GaZnPO (space group Pmc21)
functional: BEEF-vdW
density of states within about 0.4 eV of the Fermi level: 0.118 states/eV per atom

InHfN2 (space group P4/mmm), 3 + 3 superlattice
functional: hybrid DFT (HSE06)
density of states within about 0.4 eV of the Fermi level: 0.151 states/eV per atom

LiNaB2C2 (space group P-6m2), 4 + 4 superlattice
functional: DFT (r2SCAN)
density: 2.461 g/cm³
mean distance to the nearest neighbour: 1.899 Å
lattice constant a: 2.774 Å
lattice constant c: 30.60 Å
mean distance from Li to its 12 nearest neighbours: 2.371 Å
mean distance from Na to its 12 nearest neighbours: 2.624 Å

molybdenum diphosphide (space group Cmc21)
functional: OFR2
remark: doubtful: it includes the strain energy of another functional's geometry
formation energy: -0.5 eV per atom